First-principles data

PBE gives CoCuIrNi(110) (Pmm2, No. 25) (film 6.4 angstroms in thickness) an E_surf of 1.9 J/m^2.
PBEsol gives the (11-20) surface of InGa4As4Sb (R3m) (8.3 Å film) an electron affinity χ of 4.0 eV.
PBE+D3 predicts that a nanosheet of BiSbSeTe2 (R3m, No. 160) (number of layers: 1) has a ΔE_f of -0.2 eV/atom.
r²SCAN gives LiNbO3 (C2/c) a cell parameter a of 5.593 Å, a lattice parameter b of 8.766 Å, a c lattice constant of 9.817 Å, a crystal density of 4.088 g/cm³, a mean distance to the closest neighbouring atom of 1.937 Å and a cell angle beta (conventional cell) of 93.41 deg. When LiNbO3 (trigonal, R3c) is measured, the density is 4.64 g/cm³ (X-ray density).
r²SCAN predicts that aluminum-site gallium (14-fold site) in Al8Mn4Zr (I4/mmm, No. 139) (Ga doping level: 6.25%) has a mean density of states in a window of roughly ±0.4 eV centred on E_F of 0.545 states/eV per atom.
PBE+D3(BJ) gives a nanosheet of ordered W0.5Mo0.5Se2 (Pmma, No. 51) (2L) an electron affinity χ of 3.9 eV.
PET-OMat-S+D3(BJ) (machine-learned potential) predicts that a neutral sulfur interstitial in PtS4Sn (P2/m, No. 10) (supercell size: 24 atoms, reference: pure elements) has a formation enthalpy of 1.9 eV.
PBEsol gives AuCuSn2(11-20) (P-3m1, No. 164) (film 8.6 angstroms in thickness) a mean density of states in a window of roughly ±0.2 eV centred on E_F of 0.447 states/eV per atom.